Computed values

Calculations on MoBr4(ads) → MoBr3(ads) + Br(ads) on Mo(110) at an I precoverage of 5.3 nm⁻² (1.12 nm² cell) with rev-vdW-DF2 (remark: this method missed its lab check on clean surfaces' barriers; the layer rearranges into a higher form than its reference, and a lower one may exist; the barrier may be too high, as the path starts above the reactants' lowest state; the barrier may be too low, as DFT didn't follow the whole path) yield an activation energy (E_a) relative to the adsorbed reactant state of 1.25 eV and a reverse activation energy relative to the separately adsorbed products of 2.00 eV.
Calculations on the reaction SiH2CH3* → SiHCH3* + H* on Cu(111) with RPBE//rev-vdW-DF2 yield an activation energy (E_a) relative to the adsorbed reactant state of 0.34 eV.
With RPBE//rev-vdW-DF2, we obtain for cyclo[CH2CH2CHCHCH]* → CpH* + H* on Rh(211) an activation energy (E_a) relative to the adsorbed reactant state of 0.36 eV.
With rev-vdW-DF2, we obtain for the decomposition of adsorbed Mo(NH2)I3 to adsorbed MoI3 and NH2 over the Mo/N-terminated (001) surface of β-Mo2N (remark: this method missed its lab check; the program warned about an electronic state; close to its periodic image, so may depend on the cell's size; further bonds break past the saddle) an activation energy (E_a) relative to the adsorbed reactant state of 1.22 eV.
Calculations on the bond scission of adsorbed SiH2CH3 that gives CH3* and SiH2* on the Si-terminated (10-12) surface of NbSi2 with r²SCAN+rVV10//rev-vdW-DF2 (remark: the same calculation in rev-vdW-DF2 missed its lab check) yield an activation energy (E_a) relative to the adsorbed reactant state of 1.20 eV.
Calculations on Ru(CH2C(CH)CH2)(C6H6)* → Ru(C6H6)* + CH2C(CH)CH2* on Ru(0001) with r²SCAN+rVV10//rev-vdW-DF2 (remark: the same calculation in rev-vdW-DF2 missed its lab check) yield an activation energy (E_a) relative to the adsorbed reactant state of 0.32 eV.
With r²SCAN+rVV10//rev-vdW-DF2, we obtain for CH2C(a) → CHC(a) + H(a) on TiN(100)-N/Ti (remark: the same calculation in rev-vdW-DF2 missed its lab check) an activation energy (E_a) relative to the adsorbed reactant state of 1.49 eV.
With rev-vdW-DF2, we obtain for Ti(CH2)Cl3* → TiCl3* + CH2* on Si-terminated C54-TiSi2(111) (remark: this method missed its lab check) an activation energy (E_a) relative to the adsorbed reactant state of 0.26 eV.
Calculations on cyclo[C(CH3)(SiH)CHCHCHCH]* → cyclo[C(CH3)(Si)CHCHCHCH]* + H* on Si-terminated PtSi(011) (b < a < c) with RPBE//rev-vdW-DF2 yield an activation energy (E_a) relative to the adsorbed reactant state of 0.33 eV.
Calculations on SiBrI2(ads) → SiBrI(ads) + I(ads) on Si-terminated tetragonal WSi2(112) with rev-vdW-DF2 (remark: this method missed its lab check) yield an activation energy (E_a) relative to the adsorbed reactant state of 0.02 eV.
Calculations on the reaction Al(Me-amd)(CH3)* → Al(Me-amd)* + CH3* on Al/Sc-terminated Al3Sc(111) (Me-amd: N,N'-dimethylacetamidinate) with r²SCAN+rVV10//rev-vdW-DF2 (remark: the same calculation in rev-vdW-DF2 missed its lab check) yield an activation energy (E_a) relative to the adsorbed reactant state of 1.07 eV.
Calculations on the decomposition of surface-bound CHOH to surface-bound COH and hydrogen adatom on Ir(211) with rev-vdW-DF2 (remark: this method missed its lab check) yield an activation energy (E_a) relative to the adsorbed reactant state of 0.38 eV.